Simulation summary

Task: estimate the ωB97M-V//ωB97X-D3(BJ) result for gaseous CrOBr⁺ (cation of: bromooxochromium) (remark: a ground state's spin is unsure).
Answer: GS spin multiplicity 3

Q: What does r²SCAN on r²SCAN+rVV10 geometries give for an N atom (in C2H5N; bonded to 2 C, and to 2 Mo of the surface) of the adsorbed product of the step NMe2* → MeN=CH2* + H* (earlier: NMe2 is adsorbed alone) on clean Mo(110) (0.89 nm⁻² coverage) (remark: the product may have lower forms)?
A: The ground-state Bader charge of N is -1.25 e, the final-state partial charge on N from Bader analysis, including the charge of the core hole is -1.22 e and the screening electrons gained by the adsorbate with the core hole (Bader count, which overstates charge transfer) is 0.66.